1. monoclinic SnGe2CSi8 (Cm): GGA-PBE mean distance from Ge to its 4 nearest neighbours 2.437 Å, mean distance from C to its 4 nearest neighbours 2.117 Å
2. monoclinic Mg2SnGeO6 (Cm): GGA-PBEsol mean distance from Ge to its 4 nearest neighbours 1.811 Å, mean distance from Sn to its 4 nearest neighbours 2.050 Å
3. monoclinic Si2GeN4 (P2_1/m): GGA-PBE mean distance from Ge to its 4 nearest neighbours 1.846 Å, mean distance from Si to its 4 nearest neighbours 1.752 Å
4. monoclinic ordered Ge0.375Si0.625 (Pm): GGA-PBE mean distance from Ge to its 4 nearest neighbours 2.431 Å
5. SnSi4GeC4 (Cm): GGA-PBE mean distance from Ge to its 4 nearest neighbours 2.338 Å, mean distance from C to its 4 nearest neighbours 2.001 Å
6. Si3Ge2C3 (Cmm2): GGA-PBE mean distance from Ge to its 4 nearest neighbours 2.117 Å
7. monoclinic GeSn2N4 (P2_1/m): GGA-PBEsol mean distance from Ge to its 4 nearest neighbours 1.871 Å
8. triclinic TiGeSi2N4O2 (P1): GGA-PBEsol (remark: doubtful) mean distance from Ge to its 4 nearest neighbours 1.818 Å
9. monoclinic SnSi5Ge6 (Pm): r²SCAN mean distance from Ge to its 4 nearest neighbours 2.444 Å
10. monoclinic ordered Ge0.5Si0.5O2 (Cc): GGA-PBE mean distance from Ge to its 4 nearest neighbours 1.759 Å
11. monoclinic ordered Sn0.5Ge0.5O2 (P2): GGA-PBE mean distance from Ge to its 4 nearest neighbours 1.775 Å
12. monoclinic Ge2CSi3N8 (Pm): r²SCAN mean distance from Ge to its 4 nearest neighbours 1.828 Å, mean distance from C to its 4 nearest neighbours 1.569 Å
13. GeSiN2O (P21): GGA-PBE mean distance from Ge to its 4 nearest neighbours 1.826 Å
14. monoclinic SnSi5Ge2C4 (Pm): r²SCAN mean distance from Ge to its 4 nearest neighbours 2.364 Å, mean distance from C to its 4 nearest neighbours 2.037 Å